compound  case  method  binding energy Eb of the iridium 4f7/2 level with respect to the Fermi energy after calibration to one experimental line [eV]  XPS chemical shift of Ir 4f7/2 from the substrate component [eV]  initial-state contribution to the substrate-referenced iridium 4f7/2 binding-energy shift [eV]  final-state relaxation term in BE(Ir 4f7/2) − BE(substrate Ir 4f7/2) [eV]
Ir(111)-(2×2)-O (θ = 1/4, fcc sites)  surface Ir atom (bonded to 9 Ir, and to C of the adsorbate; 1.1 Å below the adsorbate-free surface's top heavy atom) beside intact adsorbed CO, coverage = 0.98/nm2  r2SCAN ΔSCF on r2SCAN+rVV10 geometries  60.97  0.16  -0.21  0.37